## CrMnV in #67, periodic 2/2 multilayer
r²SCAN results
average bond length from Mn to its 8 closest atoms: 2.456 Å